Calculated properties

DD-r2SCAN run on bixbyite yttrium oxide, antimony on the yttrium site (SbY), Y sublattice position coordinated by 6 O atoms, mean separation 2.28 Å, total spin magnetization 0 μB (charge state 0), 1 μB (charge state -1), metastable state of the 0 defect (remark: one charge is never the lowest (negative U)) finished: mass-weighted displacement ΔQ between the charge states (0/-1) = 6.26 amu^½ Å, largest displacement of an atom between the charge states (0/-1) = 0.74 Å
DD-r2SCAN run on monoclinic gallium oxide, rhodium on the gallium site (RhGa), Ga site, CN = 6 (O), d_avg = 2.00 Å, M = 2 μB (q = +2), 1 μB (q = +1) finished: mass-weighted displacement ΔQ between the charge states (+2/+1) = 1.51 amu^½ Å, largest displacement of an atom between the charge states (+2/+1) = 0.08 Å
DFT (r2SCAN) run on bixbyite indium oxide, oxygen interstitial next to an interstitial hydrogen atom (O_i–H_i), μ_tot(q = +2) = 1 μB, μ_tot(q = +1) = 0 μB, q = +1 in a metastable atomic configuration (remark: the pair isn't bound at some charges) finished: mass-weighted displacement ΔQ between the charge states (+2/+1) = 2.36 amu^½ Å, largest displacement of an atom between the charge states (+2/+1) = 0.16 Å
DFT (r2SCAN) run on alpha-Al2O3 (R-3c), C on O's site, net spin 1 μB at charge +5 and 0 μB at charge +4, in a metastable form at charge +4 (remark: it has rearranged away from the named sites; one charge is never the lowest (negative U); the same atoms are lower as another defect; an unsure charge correction; one charge would lose its carrier to a band) finished: mass-weighted displacement ΔQ between the charge states (+5/+4) = 2.23 amu^½ Å, largest displacement of an atom between the charge states (+5/+4) = 0.25 Å
HISS run on low quartz (silica), interstitial lithium atom next to nitrogen on the oxygen site (Li_i–N_O), spin-polarized, total moment 1 μB at charge state +1 and 0 μB at charge state 0 finished: mass-weighted displacement ΔQ between the charge states (+1/0) = 1.90 amu^½ Å, largest displacement of an atom between the charge states (+1/0) = 0.22 Å
HISS run on wurtzite AlN (P63mc), Pt on Al's site, net spin 1 μB at charge +2 and 2 μB at charge +1 finished: mass-weighted displacement ΔQ between the charge states (+2/+1) = 1.40 amu^½ Å, largest displacement of an atom between the charge states (+2/+1) = 0.13 Å
DFT (r2SCAN) run on HfSiO4 (hafnium silicate) (I41/amd), antimony on the hafnium site (SbHf), spin-polarized, total moment 1 μB at charge state -4 and 0 μB at charge state -5 (remark: one charge is never the lowest (negative U); it has rearranged away from the named sites; an unsure charge correction) finished: mass-weighted displacement ΔQ between the charge states (-4/-5) = 3.15 amu^½ Å, largest displacement of an atom between the charge states (-4/-5) = 0.21 Å
DD-r2SCAN run on monoclinic HfO2 (P21/c), N on O's site next to a vacancy of O, on the O site with 4 Hf neighbours at a mean 2.20 Å and the O site with 3 Hf neighbours at a mean 2.08 Å, net spin 1 μB at charge 0 and 0 μB at charge -1, in a metastable form at charge -1 finished: mass-weighted displacement ΔQ between the charge states (0/-1) = 3.25 amu^½ Å, largest displacement of an atom between the charge states (0/-1) = 0.16 Å
HISS run on m-zirconia, selenium on the oxygen site (SeO), O sublattice position coordinated by 4 Zr atoms, mean separation 2.21 Å, total spin magnetization 0 μB (charge state +4), 1 μB (charge state +3), metastable state of the +3 defect (remark: it has rearranged away from the named sites; one charge is never the lowest (negative U)) finished: mass-weighted displacement ΔQ between the charge states (+4/+3) = 3.97 amu^½ Å, largest displacement of an atom between the charge states (+4/+3) = 0.35 Å
hybrid DFT (HSE06) run on gallium antimonide-I, vanadium on the gallium site, spin-polarized, total moment 2 μB at charge state 0 and 3 μB at charge state -1 finished: mass-weighted displacement ΔQ between the charge states (0/-1) = 3.67 amu^½ Å, largest displacement of an atom between the charge states (0/-1) = 0.21 Å
hybrid DFT (HSE06) run on interstitial C at the interfaces of SiO2 with both polar surfaces of 4H-SiC, 2.1 Å into the amorphous SiO2 from interface 1, the Si face, (0001), of 4H-SiC against SiO2, bonded to 1 O at charge +2, bonded to 1 H + 1 O + 1 Si at charge -1 (remark: one site in one model; a metastable level; its rebonding leaves an atom further out short of a bond; the defect moves or rebonds away from this site; its depth differs with its charge; this method missed its lab check; includes rebonding) finished: mass-weighted displacement ΔQ between the charge states (+2/+1) = 12.3 amu^½ Å
hybrid DFT (HSE06) run on wurtzite zinc oxide, oxygen-site vacancy next to gallium on the zinc site (VO–GaZn), μ_tot(q = +3) = 0 μB, μ_tot(q = +2) = 1 μB, q = +2 in a metastable atomic configuration (remark: one charge is never the lowest (negative U); the pair isn't bound at some charges) finished: mass-weighted displacement ΔQ between the charge states (+3/+2) = 5.95 amu^½ Å, largest displacement of an atom between the charge states (+3/+2) = 0.40 Å
DD-r2SCAN run on anatase titanium dioxide (I41/amd), magnesium on the titanium site (MgTi), spin-polarized, total moment 1 μB at charge state -1 and 0 μB at charge state -2 (remark: one charge is never the lowest (negative U)) finished: mass-weighted displacement ΔQ between the charge states (-1/-2) = 2.61 amu^½ Å, largest displacement of an atom between the charge states (-1/-2) = 0.22 Å
DFT (r2SCAN) run on HfZrO4 (HZO) (Pc), oxygen interstitial (O_i), μ_tot(q = +2) = 0 μB, μ_tot(q = +1) = 1 μB, q = +1 in a metastable atomic configuration (remark: one charge is never the lowest (negative U)) finished: mass-weighted displacement ΔQ between the charge states (+2/+1) = 3.85 amu^½ Å, largest displacement of an atom between the charge states (+2/+1) = 0.43 Å
DD-r2SCAN run on 4H-silicon carbide, carbon-site vacancy next to aluminum on the silicon site (VC–AlSi), Si at the h site, C at the k site, total moment 0 μB for q = -1 and 1 μB for q = -2, metastable geometry for q = -1 (remark: the spin is unsure) finished: mass-weighted displacement ΔQ between the charge states (-1/-2) = 1.91 amu^½ Å, largest displacement of an atom between the charge states (-1/-2) = 0.23 Å
DD-r2SCAN run on diamond cubic silicon, substitutional sulfur atom next to a substitutional nitrogen atom (SSi–NSi), spin-polarized, total moment 0 μB at charge state +1 and 1 μB at charge state 0 (remark: depends on the cell's size) finished: mass-weighted displacement ΔQ between the charge states (+1/0) = 0.49 amu^½ Å, largest displacement of an atom between the charge states (+1/0) = 0.03 Å
DFT (r2SCAN) run on cubic BAs (F-43m), Cr on B's site, net spin 3 μB at charge 0 and 4 μB at charge -1 finished: mass-weighted displacement ΔQ between the charge states (0/-1) = 2.33 amu^½ Å, largest displacement of an atom between the charge states (0/-1) = 0.17 Å
hybrid DFT (HSE06) run on rutile tin(IV) oxide (P4_2/mnm), rhenium at the tin position, net magnetization 2 μB (q = +1), 3 μB (q = 0) finished: mass-weighted displacement ΔQ between the charge states (+1/0) = 1.32 amu^½ Å, largest displacement of an atom between the charge states (+1/0) = 0.09 Å
hybrid DFT (HSE06) run on hydrogen interstitial close to the amorphous ZrO2/amorphous Al2O3 interface, 1.9 Å from interface 2 in a-ZrO2, bonded to 1 O for q = +1 and to 2 Zr for q = -1 (remark: one site in one model; this method missed its lab check; includes rebonding) finished: mass-weighted displacement ΔQ between the charge states (+1/-1) = 9.2 amu^½ Å
hybrid DFT (HSE06) run on substitutional nitrogen (N_O) near the interface in an amorphous HfO2-on-InGaZn4O7 stack, both layers amorphous, z = 4.0 Å into a-InGaZn4O7 (z = 0 at interface 2), bonding neighbors: 1 Ga, 2 Zn (remark: one site in one model; the glass itself may hold the carrier; includes a wider rearrangement of the stack; not converged with the cell's size; an unsure charge correction; this method missed its lab check; includes rebonding) finished: mass-weighted displacement ΔQ between the charge states (+5/+2) = 30.3 amu^½ Å
hybrid DFT (HSE06) run on hexagonal lanthanum oxide, fluorine on the oxygen site (FO), O site, CN = 6 (La), d_avg = 2.73 Å, M = 0 μB (q = +1), 1 μB (q = 0) finished: mass-weighted displacement ΔQ between the charge states (+1/0) = 2.66 amu^½ Å, largest displacement of an atom between the charge states (+1/0) = 0.09 Å
HISS run on wurtzite gallium nitride (P63mc), nitrogen interstitial next to an interstitial hydrogen atom (N_i–H_i), spin-polarized, total moment 0 μB at charge state +2 and 1 μB at charge state +1 (remark: the pair isn't bound at some charges) finished: mass-weighted displacement ΔQ between the charge states (+2/+1) = 2.80 amu^½ Å, largest displacement of an atom between the charge states (+2/+1) = 0.24 Å
DFT (r2SCAN) run on C (Fd-3m), O on C's site, net spin 0 μB at charge +2 and 1 μB at charge +1 (remark: one charge would lose its carrier to a band) finished: mass-weighted displacement ΔQ between the charge states (+2/+1) = 1.36 amu^½ Å, largest displacement of an atom between the charge states (+2/+1) = 0.25 Å
hybrid DFT (HSE06) run on Si dangling-bond site (neighbours: two O, one Ge) near the SiO2-on-Ge(001) interface, distance from interface 2 into the amorphous SiO2: 1.1 Å (remark: one site in one model; one charge is only metastable; a nearby site is lower; a lower state of another sort isn't counted; this method missed its lab check; includes rebonding) finished: mass-weighted displacement ΔQ between the charge states (+1/0) = 12.0 amu^½ Å
DFT (r2SCAN) run on zinc blende gallium arsenide, interstitial platinum atom (Pt_i), spin-polarized, total moment 1 μB at charge state +1 and 0 μB at charge state 0 finished: mass-weighted displacement ΔQ between the charge states (+1/0) = 5.24 amu^½ Å, largest displacement of an atom between the charge states (+1/0) = 0.27 Å
DD-r2SCAN run on InGaZnO4 (IGZO) (P2/m), oxygen interstitial next to tungsten on the indium site (O_i–W_In), with an ordered cation distribution, In sublattice site surrounded by 6 O at 2.19 Å on average, net spin moment 0 μB when the charge is +3 and 1 μB when it is +2, in a metastable geometry when it is +2 (remark: one charge is never the lowest (negative U)) finished: mass-weighted displacement ΔQ between the charge states (+3/+2) = 3.81 amu^½ Å, largest displacement of an atom between the charge states (+3/+2) = 0.30 Å
hybrid DFT (HSE06) run on interstitial O near the interface of amorphous HfO2 on amorphous Al2O3, 1.5 Å into the amorphous Al2O3 from interface 1, bonded to 2 O at charge +2, bonded to 2 Al + 1 Hf at charge -2 (remark: one site in one model; the glass itself may hold the carrier; this method missed its lab check; includes rebonding) finished: mass-weighted displacement ΔQ between the charge states (+2/0) = 10.2 amu^½ Å
hybrid DFT (HSE06) run on an In vacancy near the interface of HfO2 on In-terminated InAs(001), 3.5 Å into the InAs from interface 2, the lower cation-terminated (001) face of InAs against HfO2, at a site bonded to 4 As (remark: one site in one model; one charge is only metastable; the defect moves or rebonds away from this site; not converged with the cell's size; this method missed its lab check; includes rebonding) finished: mass-weighted displacement ΔQ between the charge states (+1/-1) = 31.1 amu^½ Å
DD-r2SCAN run on fluorite calcium fluoride, sodium on the calcium site (NaCa), spin-polarized, total moment 2 μB at charge state +1 and 1 μB at charge state 0 finished: mass-weighted displacement ΔQ between the charge states (+1/0) = 4.55 amu^½ Å, largest displacement of an atom between the charge states (+1/0) = 0.61 Å
DD-r2SCAN run on zinc blende gallium phosphide (F-43m), palladium on the gallium site (PdGa), spin-polarized, total moment 1 μB at charge state -2 and 0 μB at charge state -3 finished: mass-weighted displacement ΔQ between the charge states (-2/-3) = 2.08 amu^½ Å, largest displacement of an atom between the charge states (-2/-3) = 0.09 Å
DFT (r2SCAN) run on rock salt magnesium oxide, rhodium on the magnesium site (RhMg), spin-polarized, total moment 1 μB at charge state +2 and 0 μB at charge state +1 finished: mass-weighted displacement ΔQ between the charge states (+2/+1) = 0.92 amu^½ Å, largest displacement of an atom between the charge states (+2/+1) = 0.08 Å
hybrid DFT (HSE06) run on rutile germanium dioxide (P42/mnm), molybdenum on the germanium site (MoGe), spin-polarized, total moment 0 μB at charge state +2 and 1 μB at charge state +1 finished: mass-weighted displacement ΔQ between the charge states (+2/+1) = 2.15 amu^½ Å, largest displacement of an atom between the charge states (+2/+1) = 0.11 Å